Computed values

crystal	system	functional	nuclear quadrupole coupling constant CQ of ⁷³Ge [MHz]	EFG asymmetry parameter η	integrated spin magnetization in the atom's Voronoi volume [electrons]	spin-up minus spin-down s occupation in the atom's PAW sphere [electrons]	atomic p spin population ρp (PAW sphere) [electrons]	d-orbital spin population in the atom's PAW sphere [electrons]
alpha-quartz germania	N_{O}–N_{O} pair, charge +1, spin 1/2, about C1 symmetry, nucleus: Ge with 3 O at 1.72 to 1.75 Å and 1 N at 1.96 Å, 3.04 Å from the atom with the most spin	HSE06	-31.6	0.43	0.009	-0.001	-0.001	0.004